DFT results

compound, symmetry, theory, result
Zn2In2S5, "P6_3mc, #186", r2SCAN+rVV10, percent change of axes for 1 percent of volume (a) 0.29; percent change of axes for 1 percent of volume (c) 0.42
Sc2TeSe2, Immm, r2SCAN+rVV10, percent change of axes for 1 percent of volume (a) 0.27; percent change of axes for 1 percent of volume (b) 0.19; percent change of axes for 1 percent of volume (c) 0.54
brannerite-type ZnV2O6, -, r2SCAN meta-GGA, percent change of axes for 1 percent of volume (a) 0.18; percent change of axes for 1 percent of volume (b) 0.01; percent change of axes for 1 percent of volume (c) 0.43
YCu2, "Imma, #74", r2SCAN meta-GGA, percent change of axes for 1 percent of volume (a) 0.10; percent change of axes for 1 percent of volume (b) 0.56; percent change of axes for 1 percent of volume (c) 0.34
YBO3, "Cmcm, #63", r2SCAN meta-GGA, percent change of axes for 1 percent of volume (a) 0.40; percent change of axes for 1 percent of volume (b) 0.39; percent change of axes for 1 percent of volume (c) 0.20
defect chalcopyrite CdAl2Te4, I-4, r2SCAN+rVV10, percent change of axes for 1 percent of volume (a) 0.38; percent change of axes for 1 percent of volume (c) 0.24
orthorhombic Co2Si, -, r2SCAN meta-GGA, percent change of axes for 1 percent of volume (a) 0.44; percent change of axes for 1 percent of volume (b) 0.27; percent change of axes for 1 percent of volume (c) 0.29
wurtzite BP, -, r2SCAN meta-GGA, percent change of axes for 1 percent of volume (a) 0.34; percent change of axes for 1 percent of volume (c) 0.33
Ba5LaO6, "C2/m, #12", r2SCAN meta-GGA, percent change of axes for 1 percent of volume (a) 0.32; percent change of axes for 1 percent of volume (b) 0.35; percent change of axes for 1 percent of volume (c) 0.33
MnSeS, "R3m, #160", r2SCAN+rVV10, percent change of axes for 1 percent of volume (a) 0.14; percent change of axes for 1 percent of volume (c) 0.71
ZrNb2C2, "Immm, #71", r2SCAN meta-GGA, percent change of axes for 1 percent of volume (a) 0.31; percent change of axes for 1 percent of volume (b) 0.25; percent change of axes for 1 percent of volume (c) 0.44
CaV2O4, C2221, r2SCAN+U, percent change of axes for 1 percent of volume (a) 0.33; percent change of axes for 1 percent of volume (b) 0.36; percent change of axes for 1 percent of volume (c) 0.31
rhombohedral AgBiSe2, "R-3m, #166", r2SCAN meta-GGA, percent change of axes for 1 percent of volume (a) 0.27; percent change of axes for 1 percent of volume (c) 0.46
AgZn2AlSe4, I-42m, r2SCAN meta-GGA, percent change of axes for 1 percent of volume (a) 0.33; percent change of axes for 1 percent of volume (c) 0.34
Sn3(PO4)F3, R3, r2SCAN meta-GGA, percent change of axes for 1 percent of volume (a) 0.41; percent change of axes for 1 percent of volume (c) 0.19
CaBe2Ge2-type YIr2Si2, -, r2SCAN meta-GGA, percent change of axes for 1 percent of volume (a) 0.34; percent change of axes for 1 percent of volume (c) 0.32